In-Ga-Zn oxide (amorphous, 2:2:1 metal atomic ratio), O atom (neighbours In at 2.06 Å (which has 5 O), In at 2.07 Å (5 O), In at 2.09 Å (5 O); 2.73 Å from the defect) at interstitial H (charge -1; as H on metal; nearest metals Zn at 1.6 Å, In at 2.3 Å, In at 2.6 Å, Ga at 3.4 Å and In at 3.6 Å); DFT (r2SCAN) (remark: such values missed their lab check; a learned potential made the glass; usually not the lowest form at this charge); C_Q(¹⁷O): 6.19 MHz; η (EFG): 0.25